DFT results

Task: estimate the ωB97M-V//ωB97X-D3(BJ) result for the gas-phase reaction CoCp(CO) + HOSiH2OSiH2OH → CoH(OSiH2OSiH2OH)Cp(CO) (second reactant: a molecular model of a pair of neighbouring silanols; surface modeled: silica).
Answer: quantum tunnelling correction factor at 100 °C from the Eckart model for the singlet pathway's highest transition state 2.9, quantum tunnelling correction factor at 200 °C from the Eckart model for the singlet pathway's highest transition state 1.9, quantum tunnelling correction factor at 300 °C from the Eckart model for the singlet pathway's highest transition state 1.5 and quantum tunnelling correction factor at 400 °C from the Eckart model for the singlet pathway's highest transition state 1.3

Task: estimate the r2SCAN+rVV10 result for antipolar orthorhombic (Pbca) Hf0.5Zr0.5O2 with Ce on 12.5% of the cation sites (stress-free, one quasi-random Hf14Zr14Ce4O64 cell).
Answer: average effective coordination number of O 3.4 and mean bond distance of O to its bonded neighbours 2.156 Å